Simulation summary

Calculations on Al₃CuTi₂ (Pm, #6) with DFT-r2SCAN yield a mean Ti-site bond distance (CN = 12) of 2.845 Å. With DFT-r2SCAN, we obtain for AlTi (P2₁/m, #11) a mean Ti-site bond distance (CN = 12) of 2.830 Å.